Compound & Symmetry & System & Functional & Remark & Result \\
\hline
β-ZrF$_{4}$(100) slab & - & reaction Zr(CH3COO)* + F* + CH3COOH(g) → Zr(CH3COO)2* + HF(g) at a top Zr atom (originally bonded to 6 F), 1.54 nm² cell & r2SCAN+rVV10 & not checked against measurements & reaction energy ΔE for taking up the ligand -0.43 eV \\
AlAs (F-43m) with Se on 1.56% of the As sites (3.4×10²⁰ cm⁻³) & - & periodic array of neutral dopants, at the undoped r2SCAN lattice, no spin-orbit coupling & LAK on r2SCAN geometries & not checked against measurements & host-core-aligned shift of the valence band maximum (VBM) with doping -0.024 eV; fraction of spectral weight preserved at the valence band edge 98 %; selenium character of the valence band edge 0.4 %; shift of the conduction band minimum on doping, referenced to the host atomic cores -0.027 eV; spectral weight retained by the conduction band edge 98 %; selenium character of the conduction band edge 1.8 % \\
O vacancy near the interface of ZrO$_{2}$/SiO$_{2}$ on the (001) surface of Si & - & 2.7 Å into the amorphous SiO2 from interface 3, the second interface of SiO2 with ZrO2, at a site bonded to 1 Si + 1 Zr & r²SCAN & one site in one model; the same calculation in HSE06 missed its lab check & E$_{t}$ − E$_{v}$ (+1/0), Si 0.22 eV \\
bare zinc-blende ZnS(110) & - & Cl atom (bonded to Mo; one of 2 alike) of intact adsorbed MoO2Cl2, coverage 0.82 per nm² & r2SCAN on r2SCAN+rVV10 geometries & less sure, as electrons probably drifted into a level that the hole pulls down & Bader atomic charge q(Cl) in the core-hole final state, hole charge counted 0.09 e; increase in the adsorbate's Bader electron population with the core hole (an overestimate of the charge transfer) 0.33 \\
α-cristobalite SiO2(101) with 4.9 single silanols per nm² & - & band of the torsion of OH bonded to Si (mixed with the bend of MoH bonded to two N and O; the 2nd highest in wavenumber of 3 such; one mode per cell) at the reacting site after the step O-Mo(NMe2)3* → O-MoH(NMe2)2* + MeN=CH2 (earlier: Mo(NMe2)4 binds at O-H and loses NMe2 as HNMe2), 1.6 nm² cell & r2SCAN+rVV10 & the product may have lower forms & contribution of the assigned motion to the band 45 % \\
La-doped ferroelectric orthorhombic HfO$_{2}$ (Pca2_1) with 12.5% of the cations substituted, the dopants clustered on neighboring sites and charge-compensating vacancies on 3.12% of the O sites & - & stress-free, Hf28La4O62 cell, uniform polarization reversal with oxygen crossing the cation planes, through Pbcm & r2SCAN+rVV10 & the polar phase is strongly distorted & average relative displacement of anions and cations on polarization reversal 0.902 Å; anion effective charge Z$_{eff}$ averaged over its displacement -2.00 e \\
diamond cubic Si & Fd-3m & Bi on Si's site next to a vacancy of Si, charge -1, spin 1, about C3v symmetry, nucleus: Si with 3 Si at 2.34 Å and 1 Bi at 2.71 Å, 4.51 Å from the atom with the most spin, mean of 3 alike & PBEsol on HSE06 geometries & the isotropic part lacks core polarization & isotropic HFCC of ²⁹Si -10.7 MHz; ²⁹Si anisotropic hyperfine parameter b (with A∥ = a + 2b) -2.80 MHz \\
amorphous In-Ga oxide (In:Ga = 1:5) & - & O atom (bonded to 3 Ga; 3.69 Å from the defect) at an O vacancy (charge 0; the missing O was bonded to 1 In and 2 Ga; nearest metals Ga at 1.3 Å, Ga at 1.8 Å, In at 2.4 Å, Ga at 3.3 Å and Ga at 3.6 Å) & r²SCAN & not checked against measurements; a learned potential made the glass; with the core hole its sign may differ & O 1s binding energy shift without final-state effects, relative to the O average in the defect-free film 0.24 eV; initial-state O 1s core-level binding energy shift relative to the same atom in the defect-free structure -0.03 eV \\
single Ir interstitial in low-density amorphous SiO$_{2}$ & - & charge 0, mean over cells' lowest sites & PBEsol on r2SCAN geometries & not checked against measurements; the glass is a bond-switching model & solution energy relative to bulk Ir 4.97 eV; solution energy (atomic Ir reference) -3.41 eV \\
amorphous In-Ga-Zn oxide (In:Ga:Zn = 1:2:1) & - & Ga atom (bonded to 4 O; 2.88 Å from the defect) at an O vacancy holding one H (charge +1; as H on metal; the missing O was bonded to 2 Ga and 1 Zn; nearest metals Ga at 1.7 Å, Zn at 2.2 Å, Ga at 2.9 Å, Ga at 3.0 Å and Zn at 3.3 Å) & r²SCAN & such values missed their lab check; a learned potential made the glass; includes a lasting rearrangement of the glass & ⁷¹Ga quadrupole coupling constant (C_Q) -15.8 MHz; EFG asymmetry parameter η 0.58 \\
aqueous wet-etch step in which two HF together break the Si-O bond of the SiO$_{2}$ model Si(OSiH$_{3}$)$_{2}$(OH)-OH & - & 3 further explicit waters, etchant at 1 mol/L, its parts already together, associative path & LC-ωPBE-D3(BJ)/SMD//B3LYP-D4 & this method missed its lab check & ΔG‡(25 °C, largest rise from reactants or any earlier minimum) 66.1 kJ mol⁻¹; log10 of the reaction rate per bond in 1/s from the Eyring equation at 25 °C with the preassociated etchant complex at 1 M 1.2 \\
gallium(III) nitride & - & oxygen-lithium pair (O$_{N}$–Li$_{Ga}$), charge 0, spin 1/2, about Cs symmetry, nucleus: Ga with 4 N at 1.94 to 1.95 Å, 4.38 Å from the atom with the most spin, mean of 2 alike & r2SCAN on HSE06 geometries & - & ⁶⁹Ga quadrupolar coupling constant C$_{Q}$ 1.69 MHz; integrated spin magnetization in the atom's Voronoi volume 0.001 electrons \\